Q: What does r²SCAN give for the H-As pair (H_i–As_Si) in zinc-blende Si0.5Ge0.5 (modeled as an ordered alloy) (remark: As_Si–H_i(0) can rearrange into a lower defect; As_Si–H_i can rearrange into a lower defect)?
A: The transition level above valence band (+2/0) is -0.11 eV.

Task: estimate the r²SCAN result for the (0001) surface of Li5In4 in P-3m1 (ending in Li over In).
Answer: outer atoms move out from slab middle (Li) -0.12 Å